Calculated properties

crystal & space group & system & theory & remark & result \\
\hline
Rb2HgO2 & I4/mmm & (110) surface, d_slab = 5.8 Å & r2SCAN+D4 & - & electron affinity χ 1.2 eV \\
PtNiCu3 & Imm2 & (010) surface, d_slab = 5.3 Å & EAM (force field) & - & surface energy σ 2.0 J m-2 \\
AsO2 & - & Se-for-O substitution (site 1 of 3) in a sheet, substituted fraction x = 1/16 & PBEsol & - & ΔE_sub 1.8 eV \\
Hf2IrPd & C2/m & - & SevenNet-0 (machine-learned potential) & - & G_H 24.50 GPa; isotropic Young's modulus in the Voigt–Reuss–Hill (VRH) scheme 69.40 GPa; Hill-averaged Poisson ratio 0.416; longitudinal sound velocity v_l (polycrystalline) 3.421 km/s; S-wave velocity of the polycrystalline material 1.294 km/s; Debye temperature derived from elastic moduli 164.9 K \\
NbCo3 & R-3m & - & PBEsol & without LO-TO splitting & highest Γ-point phonon frequency 295 1/cm \\
Ti3Ni3Ge2Si & P-62m & (10-10) surface, d_slab = 16.0 Å & PET-OMat-S (machine-learned potential) & - & surface energy σ 2.1 J m-2 \\
La2NiO4 & Cmce & Ba substituting for La, 12.5% Ba & HSE06 & - & total spin moment per cell 7 Bohr magnetons; maximum site-projected spin moment 1.604 Bohr magnetons \\
MgNiIn & Pnma & (010) surface, d_slab = 10.7 Å & HSE03 & - & E_vac − E_F 3.9 eV \\
TaRh3Co3Al & Amm2 & - & HSE06 & doubtful: the cell may not be fully relaxed & mean atomic volume 13 Å3/atom \\
CuCoS2 & R-3m & (11-20) surface, d_slab = 14.9 Å & PBEsol & - & computed band gap 0.0 eV \\
Sn5Te6 & C2/m & In substituting for Sn (site 1 of 3), 1 in 15 & r2SCAN+rVV10 & - & DOS within ~0.4 eV of E_F 0.405 states/eV per atom \\
La6RuIr2Rh & R3 & Y-for-La substitution (site 2 of 2), substituted fraction x = 1/18 & HSE06 & - & ΔE_sub 0.0 eV \\
SnBiSbTe4 & - & neutral Te-on-Sb antisite in a sheet, 28-atom cell & MS1 & doubtful & E_vac − E_F 4.7 eV \\
In5GaP3As3 & Pm & neutral Ga-on-In antisite (site 5 of 5), 24-atom cell & optB88-vdW & - & computed energy gap between occupied and unoccupied states 0.015 eV \\
Hf4S4Te3Se & - & 2D sheet & PBEsol & - & computed band gap 0.0 eV \\
LaBiIn2O6 & Pmn21 & - & r2SCAN0 & - & computed band gap 5.1 eV \\